C₂Hf₅N₄Zr (P3̄m1, No. 164), neutral Hf-site vacancy (VHf) (site 2 of 3), 36-atom cell, from the pure elements / PBEsol / ΔEf 2.56 eV
Ba₃O₆Tc (010) surface (C2/m, No. 12), 9.0 Å film / r²SCAN / density of states N(E) averaged over approximately EF ± 0.2 eV 0.568 states/eV per atom
Rh3AuZn4 (Pmmm), Ni substituting for Zn (next to 4 Au and 4 Rh), 1 in 16 / MACE-MPA-0 (machine-learned potential) / substitution energy 1.10 eV
Au₂CuZn₄ (R3̄m, No. 166) / r2SCAN+SOC / atomic volume 15.7 Å^3/atom
In₂SSc₂ (R3̄m, No. 166) / PET-MAD-S 1.6 (machine-learned potential) / formation energy -1.04 eV atom⁻¹
PtAu (P63/mmc), (10-10) surface, 7.3 Å film / HSE06 (remark: doubtful: it includes the strain energy of another functional's geometry) / surface formation energy 1.15 J/m2
GaAsO₄ (gallium arsenate) (C222₁, No. 20), (110) face, 10.0 Å film / PBEsol+D3(BJ) / VBM depth below vacuum 7.92 eV
NTiV (112̄0) surface (P3m1, No. 156), 5.8 Å film / PBEsol / workfunction 3.39 eV